First-principles data

transition-state theory on r2SCAN+rVV10 (no better than guessing on published processes) gives the initial uptake of MoCl5 after the inhibitor aniline (100 Pa; a layer with a one-molecule gap in each cell wherever it stays) on bare Mo(110) versus amorphous SiO2 with 4.1 Si-CH3 per nm² (under 10 Pa of precursor) (remark: this method missed its lab check on sticking probabilities; first steps on ideal surfaces, not a film's selectivity; one patch of a glass that a learned potential made; the limits are for a further step that takes 1 s or no time; the slab may have a lower form; this approach missed its lab check on selectivity; uptake on Mo(110) may be too high; uptake on methylated SiO2 is rough) a lower limit of log10 of the uptake rate on Mo(110) over that on methylated SiO2 (250 °C) of 18.3, a lower limit of log10 of the uptake rate on Mo(110) over that on methylated SiO2 (400 °C) of 15.4, a lower limit of log10 of the uptake rate on Mo(110) over that on methylated SiO2 (550 °C) of 13.5, a upper limit of log10 of the uptake rate on Mo(110) over that on methylated SiO2 (250 °C) of 21.9, a upper limit of log10 of the uptake rate on Mo(110) over that on methylated SiO2 (400 °C) of 18.2 and a upper limit of log10 of the uptake rate on Mo(110) over that on methylated SiO2 (550 °C) of 15.8.